Calculated properties

Hf2Au (space group I4/mmm) by vdW-DF3-opt2 → ΔHf -0.5 eV/atom